Simulation summary

Q: What does PBEsol give for IrPdSi2 (space group Pmm2) (on the lattice of IrNiSi2)?
A: The mean distance to the nearest neighbour is 2.382 Å and the mean distance from the Pd site to its 12 nearest neighbours is 2.644 Å.

Task: estimate the PBEsol result for MnNbSi2 (space group P2_1) (+1.6% uniaxial strain along [010], other dimensions held).
Answer: mean distance to the nearest neighbour 2.394 Å, shortest distance from Mn to its first shell of neighbours 2.299 Å and longest distance from Mn to its first shell of neighbours 2.299 Å

Q: What does PBEsol give for Li2GaVO4 (space group C2/m) (on the lattice of Li2GaAlO4)?
A: The mean distance to the nearest neighbour is 2.008 Å and the mean distance from the V site to its 6 nearest neighbours is 1.997 Å.

Q: What does PBE give for PbSi2N4 (space group I-42d) (on the lattice of GeSi2N4)?
A: The mean distance to the nearest neighbour is 1.757 Å and the mean distance from the Pb site to its 4 nearest neighbours is 2.063 Å.

Q: What does PBE give for MgYAuCd (space group F-43m) (on the lattice of MgYAuIn)?
A: The mean distance to the nearest neighbour is 3.077 Å and the mean distance from the Cd site to its 8 nearest neighbours is 3.077 Å.

Task: estimate the PBEsol result for Tl3Br2I (space group P-6m2) (+1% uniaxial strain along [0001], other dimensions held).
Answer: mean distance to the nearest neighbour 3.316 Å, shortest distance from Tl to its first shell of neighbours 3.287 Å and longest distance from Tl to its first shell of neighbours 3.437 Å

Q: What does PBE give for ordered In0.5Ga0.5N (space group P3m1) (-4.5% uniaxial strain along [1-100], other dimensions held)?
A: The mean distance to the nearest neighbour is 1.986 Å, the shortest distance from N to its first shell of neighbours is 1.925 Å and the longest distance from N to its first shell of neighbours is 2.171 Å.

Q: What does PBEsol give for Fe3O4 (space group Fd-3m) (+1.6% biaxial strain in the (110) plane, other dimensions held) (remark: not the ground state)?
A: The mean distance to the nearest neighbour is 1.936 Å, the shortest distance from O to its first shell of neighbours is 1.930 Å and the longest distance from O to its first shell of neighbours is 1.949 Å.

Task: estimate the PBEsol result for Ni3Fe (space group R-3m) (+2% biaxial strain in the (0001) plane, other dimensions held).
Answer: mean distance to the nearest neighbour 2.481 Å, shortest distance from Fe to its first shell of neighbours 2.480 Å and longest distance from Fe to its first shell of neighbours 2.510 Å

Q: What does LDA give for ordered NiSi0.25Ge0.75 (space group P2_1/m) (+1.6% biaxial strain in the (010) plane, other dimensions held)?
A: The mean distance to the nearest neighbour is 2.307 Å, the shortest distance from Ni to its first shell of neighbours is 2.270 Å and the longest distance from Ni to its first shell of neighbours is 2.807 Å.

Q: What does PBEsol give for a sheet of CuO (+2.4% uniaxial strain in its plane, at right angles to a shortest lattice vector)?
A: The mean distance to the nearest neighbour is 1.913 Å, the height between the outermost atoms is 0.476 Å, the shortest distance from Cu to its first shell of neighbours is 1.913 Å, the longest distance from Cu to its first shell of neighbours is 1.969 Å and the transverse strain in the plane is -1.247 %.

Q: What does PBEsol give for RuNiCu (space group I4mm) (on the lattice of CoNiCu)?
A: The mean distance to the nearest neighbour is 2.432 Å and the mean distance from the Ru site to its 12 nearest neighbours is 2.494 Å.

Task: estimate the PBE result for a sheet of YZrCl2 (+1.2% biaxial strain in its plane).
Answer: mean distance to the nearest neighbour 2.713 Å, height between the outermost atoms 6.053 Å, shortest distance from Cl to its first shell of neighbours 2.673 Å and longest distance from Cl to its first shell of neighbours 2.753 Å

Task: estimate the PBE result for Ni2In (space group P6_3/mmc) (on the lattice of Cu2In).
Answer: mean distance to the nearest neighbour 2.619 Å and mean distance from the Ni site to its first shell of neighbours 2.838 Å

Task: estimate the PBEsol result for Na6SbBi (space group P-6m2) (+2% uniaxial strain along [0001], other dimensions held).
Answer: mean distance to the nearest neighbour 3.150 Å, shortest distance from Bi to its first shell of neighbours 3.093 Å and longest distance from Bi to its first shell of neighbours 3.507 Å

Task: estimate the PBEsol result for Zn3CTe (space group P3m1) (on the lattice of Zn3CSe).
Answer: mean distance to the nearest neighbour 2.209 Å and mean distance from the Te site to its 3 nearest neighbours 2.584 Å

Task: estimate the LDA result for Ba2GaFeO4F2 (space group I4/mmm) (on the lattice of Ba2ScGaO4F2).
Answer: mean distance to the nearest neighbour 2.164 Å and mean distance from the Fe site to its 6 nearest neighbours 2.023 Å

Task: estimate the PBE result for BaTiO3 (space group Pm-3m) (on the lattice of BaSnO3).
Answer: mean distance to the nearest neighbour 2.261 Å and mean distance from the Ti site to its 6 nearest neighbours 2.088 Å

Q: What does PBEsol give for wurtzite ZnS (-2.4% biaxial strain in the (0001) plane, other dimensions held)?
A: The mean distance to the nearest neighbour is 2.282 Å, the shortest distance from S to its first shell of neighbours is 2.282 Å and the longest distance from S to its first shell of neighbours is 2.291 Å.

Task: estimate the PBE result for TiSiC2 (space group P3m1) (-3% uniaxial strain along [0001], other dimensions held).
Answer: mean distance to the nearest neighbour 1.922 Å, shortest distance from Si to its first shell of neighbours 1.869 Å and longest distance from Si to its first shell of neighbours 1.935 Å

Q: What does PBE+D3(BJ) give for Al2Se2Te (space group R3m) (on the lattice of Ga2Se2Te)?
A: The mean distance to the nearest neighbour is 2.604 Å and the mean distance from the Al site to its 6 nearest neighbours is 2.667 Å.

Task: estimate the rev-vdW-DF2 result for ordered MoSe0.75Te1.25 (space group Pm) (-3% biaxial strain in the (001) plane, other dimensions held).
Answer: mean distance to the nearest neighbour 2.604 Å, shortest distance from Mo to its first shell of neighbours 2.526 Å and longest distance from Mo to its first shell of neighbours 2.714 Å

Q: What does PBEsol give for TaVO5 (space group Pmn2_1) (on the lattice of TaNbO5)?
A: The mean distance to the nearest neighbour is 1.819 Å and the mean distance from the V site to its 6 nearest neighbours is 1.985 Å.

Q: What does PBE+D3(BJ) give for WReS2Se2 (space group Pm) (+4.5% biaxial strain in the (001) plane, other dimensions held)?
A: The mean distance to the nearest neighbour is 2.449 Å, the shortest distance from S to its first shell of neighbours is 2.371 Å and the longest distance from S to its first shell of neighbours is 2.450 Å.